## amorphous InGaZnO4 of low density (5.24 g/cm³), Ga atom (with a share of the trapped electrons; neighbours O at 1.91, 1.93 and 1.94 Å; nearest metal Zn at 2.57 Å; 1.86 Å from the defect) at an O vacancy (charge 0; the missing O was bonded to 1 In, 2 Ga and 1 Zn; nearest metals Zn at 1.7 Å, Ga at 1.8 Å, Ga at 1.9 Å, In at 2.5 Å and Zn at 3.7 Å)
r2SCAN meta-GGA results
remark: such values missed their lab check; a learned potential made the glass
⁷¹Ga quadrupolar coupling constant C_Q: -16.9 MHz
quadrupolar asymmetry: 0.71